First-principles data

With rev-vdW-DF2, we obtain for the band of the rock of CH3 bonded to Ga (3 modes per cell) at the reacting site after the step O-H* + GaMe3 → O-GaMe2* + CH4 on α-cristobalite SiO2(101) with 4.9 single silanols per nm² (1.6 nm² cell) (remark: such values missed their lab check in r2SCAN+rVV10; the product may have lower forms) a harmonic wavenumber (intensity-weighted mean) of 738 cm-1. With GGA-PBEsol, we obtain for the band of the bend of SiH bonded to three Si (2 modes per cell) at the reacting site after the step PH3(g) → PH2* + H* (at the two atoms of one dimer (bare Si and bare Si)) on bare silicon (001) surface with a 2×1 reconstruction (A$_{cell}$ = 2.4 nm²) (remark: the product may have lower forms) a harmonic wavenumber (intensity-weighted mean) of 587 cm-1. With HSE06 at r2SCAN's lattice, we obtain for the ($\mathrm{C_{Si}}$–$\mathrm{C_{Si}}$) defect complex in β-silicon nitride (#176) (charge -4, C1 but nearly Cs symmetry, local vibrational mode: the 2nd highest of 5 found about its light atoms) (remark: the structure may be metastable in r2SCAN; further local modes may be missing) a harmonic wavenumber of 1479 cm-1.